Calculated properties

| crystal | case | method | remark | ¹⁷O quadrupole coupling C_Q (eQV_zz/h) [MHz] |
|---|---|---|---|---|
| low-density non-crystalline InGaZnO4 (mass density 5.53 g/cm³) | O atom (bonded to 3 In and 1 Zn; 3.86 Å from the defect) at an O vacancy holding one H (charge +1; as H on metal; the missing O was bonded to 4 In; nearest metals In at 2.2 Å, In at 2.3 Å, In at 2.5 Å, In at 2.5 Å and Ga at 3.5 Å) | HSE06 on r2SCAN geometries | such values missed their lab check; a learned potential made the glass | 0.95 |